DFT results

With r2SCAN+rVV10, against HSE06's band edges, we obtain for nitrogen in an interstitial position (N_i) in Cu2In2Te3S (space group C2, monoclinic) an acceptor CTL w.r.t. VBM of 0.90 eV and a min(E_T − E_V, E_C − E_T) for the deepest defect level of 0.09 eV. With r2SCAN, against HSE06's band edges, we obtain for Hf on V's site in Ca7V3N9 (space group P21/m) an acceptor CTL w.r.t. VBM of 0.28 eV, a min(E_T − E_V, E_C − E_T) for the deepest defect level of 0.28 eV, a defect PL peak position of 0.59 eV and a classical carrier capture barrier ΔE_b of 0.24 eV. Calculations on a substitutional silver impurity at the cadmium site (Ag_Cd) in CdZn4Te5 (space group P3m1, trigonal) with r2SCAN+rVV10, against HSE06's band edges (remark: with a trapped carrier that spread in a larger cell) yield an acceptor CTL w.r.t. VBM of 0.56 eV and a min(E_T − E_V, E_C − E_T) for the deepest defect level of 0.56 eV. Calculations on Pt on In's site in In2SnTe (space group I-42d) with r2SCAN+rVV10, against HSE06's band edges yield an acceptor CTL w.r.t. VBM of 0.25 eV and a min(E_T − E_V, E_C − E_T) for the deepest defect level of 0.09 eV. With a hydrogen-like model (on r2SCAN+rVV10's band mass), we obtain for a substitutional nitrogen impurity at the oxygen site (N_O) in anti-K2NiF4-type Ca4Bi2O (remark: a hydrogen-like estimate) an acceptor CTL w.r.t. VBM of 0.01 eV and a min(E_T − E_V, E_C − E_T) for the deepest defect level of 0.01 eV. Calculations on a substitutional bismuth impurity at the silicon site (Bi_Si) in SiO2 (space group Ibam, orthorhombic) with r2SCAN, against HSE06's band edges yield an acceptor CTL w.r.t. VBM of 3.49 eV, a min(E_T − E_V, E_C − E_T) for the deepest defect level of 3.49 eV, a defect PL peak position of 3.06 eV and a classical carrier capture barrier ΔE_b of 2.18 eV. With a hydrogen-like model (on r2SCAN+rVV10's band mass), we obtain for a substitutional gold impurity at the germanium site (Au_Ge) in alpha-GeS (remark: a hydrogen-like estimate) an acceptor CTL w.r.t. VBM of 0.05 eV and a min(E_T − E_V, E_C − E_T) for the deepest defect level of 0.05 eV. With r2SCAN, against HSE06's band edges, we obtain for a substitutional zinc impurity at the thulium site (Zn_Tm) in Tm2S3 (space group P2_1/m, monoclinic) (remark: 4f levels left out) an acceptor CTL w.r.t. VBM of 0.42 eV and a min(E_T − E_V, E_C − E_T) for the deepest defect level of 0.42 eV. Calculations on a substitutional cobalt impurity at the gallium site (Co_Ga) in AgZn3GaS5 (space group P1, triclinic) with r2SCAN, against HSE06's band edges yield an acceptor CTL w.r.t. VBM of 0.83 eV and a min(E_T − E_V, E_C − E_T) for the deepest defect level of 0.83 eV. Calculations on Pb on As's site in Ba3TaAs3O (space group Pnma) with r2SCAN+rVV10, against HSE06's band edges yield an acceptor CTL w.r.t. VBM of 0.91 eV, a min(E_T − E_V, E_C − E_T) for the deepest defect level of 0.73 eV, a defect PL peak position of 0.53 eV and a classical carrier capture barrier ΔE_b of 0.35 eV. With r2SCAN+rVV10, against HSE06's band edges, we obtain for Mn on Ga's site in Ga3AsTe2Se (space group Cm) an acceptor CTL w.r.t. VBM of 0.42 eV and a min(E_T − E_V, E_C − E_T) for the deepest defect level of 0.42 eV. Calculations on Cr on Ge's site in Ag2HgGeTe2S2 (space group C2) with r2SCAN+rVV10, against HSE06's band edges yield an acceptor CTL w.r.t. VBM of 0.72 eV and a min(E_T − E_V, E_C − E_T) for the deepest defect level of 0.14 eV.